DFT results

* ZrSnSiGeO8 (Pmmm): rigid-ion Morse (force field) (remark: doubtful: the cell and its end members may not have kept one structure) energy relative to the composition-weighted average of Sn2SiGeO8 and Zr2SiGeO8 in their Pmmm forms -8.960 meV/atom